First-principles data

Nb4PtSiSb2(211) surface [I4/mcm, #140] by r²SCAN -> γ_surf 1.3 J/m2
Sr2ThC6 [P-1, #2] by r2SCAN+rVV10 -> calculated bandgap 0.0 eV
Mg2Nb3Si3 [P63/mcm, #193] by PBE -> formation energy per atom -0.2 eV atom⁻¹
Ti4Ni4Si7 [I4/mmm, #139] by r²SCAN -> formation energy per atom -0.7 eV atom⁻¹
NpSi3 [Pm-3m] by r²SCAN -> ρ_calc 8.24 g/cc, decomposition energy (negative if stable) 113 meV per atom, energy of cohesion 4.89 eV atom⁻¹, N(E_F) 0.48 per eV per atom
TlSbO2 [C2/m, #12] by r2SCAN+rVV10 -> decomposition energy (negative if stable) 8 meV per atom
H/OH-functionalized (111) diamond (H:OH = 2:1, ε = −1%) by r2SCAN -> IE 3.86 eV
(110) GaP substrate covered with 3 atomic planes of ZnS followed by Au by PBEsol line-up and work functions (HSE06 valence edge cancels) -> pinning parameter S 0.30
CaGeCl4 [C2, #5] by HSE06 -> calculated direct gap E_g^dir 4.42 eV
Li2CaO2 [P-3m1, #164] by r²SCAN -> stabilisation energy of the self-trapped hole relative to the delocalised hole 0.46 eV, position of the hole polaron level relative to the valence band edge 1.62 eV
In3Zr4N3 [P-6m2, #187], without spin polarization by r²SCAN -> ρ_calc 7.38 g/cc, energy of cohesion 5.60 eV atom⁻¹, N(E_F) 0.499 per eV per atom
LaRhSi [P213, #198] by r²SCAN -> ρ_calc 6.87 g/cc, decomposition energy (negative if stable) -35 meV per atom, energy of cohesion 5.73 eV atom⁻¹, N(E_F) 0.30 per eV per atom